trigonal Pb6C5Ge (P3m1, No. 156) was studied in DFT (LDA) (remark: doubtful: it includes the strain energy of another functional's geometry), where its E_form equals 1.4 eV atom⁻¹.
Mo4S3Te5 (Pm) was studied in PET-OMAD-S+D3(BJ) (machine-learned potential), where its E_form equals -0.5 eV atom⁻¹.
Within DFT-PBE, TiCo6Pb3Si3 (P3m1) is found to have an E_form of 0.1 eV atom⁻¹.
Within DFT-r2SCAN, monoclinic gold gallium aluminum antimonide (AuGaAl2Sb4) (Cm, No. 8) is found to have an E_form of -0.1 eV atom⁻¹.
Within DFT-r2SCAN, trigonal HfSi5C6 (P3m1, No. 156) is found to have an E_form of -0.2 eV atom⁻¹.
Within DFT-PBE, tetragonal potassium iridium molybdenum oxide (K2IrMoO6) (P4/mmm, No. 123) is found to have an E_form of -1.5 eV atom⁻¹.
Within optB88-vdW, trigonal Hf3V2S2Se8 (P3m1, No. 156) (remark: doubtful: it includes the strain energy of another functional's geometry) is found to have an E_form of -1.1 eV atom⁻¹.
AuCu3-type ThSn3 was studied in rSCAN, where its E_form equals -0.4 eV atom⁻¹.
Within SCAN, orthorhombic Cd5S3SeTe (Imm2, No. 44) (remark: doubtful: it includes the strain energy of another functional's geometry) is found to have an E_form of -0.7 eV atom⁻¹.
Within MACE-MPA-0 (machine-learned potential), trigonal mercury zinc sulfide (HgZnS2) (P3m1, No. 156) is found to have an E_form of -0.4 eV atom⁻¹.
orthorhombic lead zirconium tin oxide (Pb2ZrSnO6) (Pmm2, No. 25) was studied in DFT-PBEsol (remark: doubtful: it includes the strain energy of another functional's geometry), where its E_form equals -2.0 eV atom⁻¹.
MgSnCTe (R3m) was studied in rSCAN (remark: doubtful: it includes the strain energy of another functional's geometry), where its E_form equals 0.5 eV atom⁻¹.
Within rev-vdW-DF2, hexagonal CdSiO2 (P-6m2, No. 187) is found to have an E_form of -1.5 eV atom⁻¹.
LaYNb2O8 (I-4) was studied in AM05, where its E_form equals -3.3 eV atom⁻¹.
Within PET-OMat-S (machine-learned potential), orthorhombic Pd-Au compound PdAu2 (Cmcm, No. 63) is found to have an E_form of -0.1 eV atom⁻¹.
hexagonal TaNbW2S4Se4 (P-6m2, No. 187) was studied in DFT-PBE (remark: doubtful: it includes the strain energy of another functional's geometry), where its E_form equals -0.8 eV atom⁻¹.